{"compound": "CdHgSSe", "space_group": "R3m", "system": "-2% biaxial strain in the (0001) plane", "method": "GGA-PBEsol", "remark": "without LO-TO splitting", "highest Γ-point phonon frequency [cm-1]": 264}
{"compound": "Si3C5", "space_group": "P-43m", "system": "-1.5% biaxial strain in the (001) plane", "method": "WC", "computed direct band gap [eV]": 1.135}
{"compound": "B1 C2 N1", "space_group": "Pmm2", "method": "MS2", "remark": "doubtful: it includes the strain energy of another functional's geometry", "ΔE_f [eV per atom]": -0.22}
{"compound": "N6 Nb3 Ta2 Zr1", "space_group": "C2/m", "system": "under 12 GPa pressure", "method": "GGA-PBEsol", "atomic volume [Å³/atom]": 10.4}
{"compound": "Ca1 Hf2 O5", "space_group": "Cmcm", "system": "+0.75% biaxial strain parallel to (001)", "method": "MACE-MPA-0 (machine-learned potential)", "strain energy [meV atom⁻¹]": 1.448, "average in-plane normal stress (+ tensile, − compressive) [GPa]": 2.089}
{"compound": "Al6 As1 Sb5", "space_group": "Cm", "method": "PET-MAD-S 1.6 (machine-learned potential)", "atomic volume [Å³/atom]": 28.4}
{"compound": "ordered Cd₀.₅Zn₀.₅C₂N₂S₂", "space_group": "I-4", "system": "+2.4% [001] uniaxial strain", "method": "GGA-PBEsol", "atomic volume [Å³/atom]": 20.7}
{"compound": "Cd1 Pb1 Si1 Te4", "space_group": "R3m", "method": "GGA-PBEsol", "computed band-gap energy [eV]": 0.00}